Computed values

r2SCAN+rVV10 run on borosilicate glass with four B to 15 Si (modelled as Si30B8O72), one N2 molecule, at one cell's lowest site, centred 3.22 Å from the nearest atom of the undisturbed glass, closest contact N to O 3.06 Å, at rest (remark: the glass is a bond-switching model) finished: Bader charge q_mol of the molecule = 0.00 e, guest molecule bond length = 1.112 Å, max. glass-atom displacement = 0.10 Å, deformation energy of the glass = 0.00 eV
DFT (r2SCAN) run on (101)[010] symmetric tilt grain boundary in C11b MoSi2, pulled along its normal at 0 K with the lateral lattice held, 30-site bicrystal 3.2 Å across at its narrowest with boundaries 15 Å apart, 450 eV cutoff, strain counted from the clean bicrystal's length finished: d(Si–Si) of the most-stretched pair at the stress maximum = 3.67 Å, radius of the biggest void at the stress peak, to the nearest nucleus = 2.2 Å, largest lateral relative displacement of neighbouring atom pairs at maximum stress = 0.1 Å
RPBE on rescaled r2SCAN geometries run on pentatitanium trisilicide (space group #193), fluorine interstitial defect, under 1 bar of F2, if no compound forms (remark: not checked against measurements; beyond the dilute limit, so only a formal value) finished: log10 of the fluorine solubility (atoms per host atom) at 100 °C = 41.1, log10 of the fluorine solubility (atoms per host atom) at 400 °C = 20.7, log10 of the fluorine solubility (atoms per host atom) at 800 °C = 11.2
optB88-vdW//rev-vdW-DF2 run on elementary step CH3CH(CH3)OH* ⟶ CH3CH(CH3)O* + H* on a Ru(0001) surface precovered with 2,3-dimethylbutadiene at 1.3 nm⁻², 1.59 nm² cell, dmbd: 2,3-dimethylbutadiene (remark: the same calculation in rev-vdW-DF2 missed its lab check on clean surfaces' barriers) finished: activation energy (Ea) relative to the adsorbed reactant state = 0.46 eV
r2SCAN+rVV10 run on Gd-doped tetragonal (P42/nmc) Hf0.25Zr0.75O2 with Gd on 6.25% of cation sites and compensating vacancies on 1.56% of O sites, stress-free, one quasi-random Zr23Hf7Gd2O63 cell (remark: not checked against measurements) finished: ε∞ (mean) = 4.96
HSE06 ΔSCF on r2SCAN+rVV10 geometries run on hydroxyl-covered wurtzite-type ZnO(0001) bearing 5.6 bridge-bonded OH groups per square nanometer, N atom (bonded to 2 C, and to Zn of the surface) of intact adsorbed pyridine, coverage 0.92 per nm² (remark: not checked against measurements; the slab has an unscreened polarization field; a bond of the surface opens; less sure, as electrons probably drifted into a level that the hole pulls down) finished: N 1s chemical shift relative to N bonded to 2 C in gas-phase C5H5N = -0.84 eV
optB88-vdW//rev-vdW-DF2 run on the reaction Ni(CH2CHCH2)2* → Ni(CH2CHCH2)* + CH2CHCH2* on Si-terminated NiSi2(111) precovered with 7.8 H per nm², 1.15 nm² cell (remark: the same calculation in rev-vdW-DF2 missed its lab check on clean surfaces' barriers) finished: energy of the activated complex relative to the reactant in the gas phase = -1.16 eV, transition-state energy relative to that on the clean surface, both referenced to the gas phase = 1.67 eV
r2SCAN-D4//ωB97X-D3(BJ) run on gas-phase dissociative electron attachment e⁻ + P(NEtMe)2(OH) → P(NEtMe)(OH)⁻ + NEtMe (remark: not checked against measurements) finished: thermochemical threshold at 0 K = 2.29 eV